Calculated properties

Within transition-state theory on ωB97M-V//r2SCAN+rVV10, the reaction O-H* + Si3H8 → O-SiH2(SiH3)* + SiH4 on amorphous SiO2 with 4.1 OH per nm² (1.45 nm² cell, gas at 10 Pa) (remark: r2SCAN+rVV10 missed its lab check on sticking probabilities; one patch of a glass that a learned potential made; the slab has a lower form; with estimated vibrations) is found to have a log₁₀ of the net reaction rate per surface site (s⁻¹) at 150 °C, side reactions ignored of -16.2, a log₁₀ of the net reaction rate per surface site (s⁻¹) at 250 °C, side reactions ignored of -13.4, a log₁₀ of the net reaction rate per surface site (s⁻¹) at 350 °C, side reactions ignored of -11.4 and a log₁₀ of the net reaction rate per surface site (s⁻¹) at 450 °C, side reactions ignored of -10.0.